First-principles data

When FeIrNiGa [F-43m] is calculated with PBEsol+SOC, the D(E) averaged from about 0.2 eV below to about 0.2 eV above EF is 1.065 states/eV per atom, the highest spin magnetic moment among all atomic sites is 2.875 Bohr magnetons and the largest single-atom μ_orb (magnitude) is 0.079 Bohr magnetons.